We ran r2SCAN on FeAm4OS6 (P63mc) and found that its volume is 20 A^3/atom.